DFT results

In5Al3P8 (R3m) / GFN1-xTB (tight binding) / V/N 24.6 Å³/atom